Simulation summary

HSE06@PBE gives a sheet of Sn2NBr (-0.8% uniaxial strain in its plane, at right angles to a shortest lattice vector) an ionisation energy of 5.65 eV.
Tersoff (force field) gives ordered Si0.5Ge0.5 (P3m1) (-3% biaxial strain in the (11-20) plane) an E_strained − E_unstrained of 24.09 meV atom⁻¹ and a direction-averaged in-plane stress σip (positive for tension) of -6.289 GPa.
GGA-PBE gives Zr2AgIn (P4mm) (on the lattice of Ti2AgIn) a density of electronic states g(E) within roughly 0.2 eV on either side of the Fermi level of 0.739 states/eV per atom and an average Fermi velocity of 3.577 10⁵ m/s.
PBE+U gives Eu2Rh9B6 (P6/mmm) an a of 5.684 Å and a lattice constant c of 8.508 Å.